DFT results

crystal	symmetry	method	E$_{surf}$ [J/m^2]
Ta$_{3}$Si$_{2}$ (221) surface	P4/mbm	r2SCAN+rVV10	2.53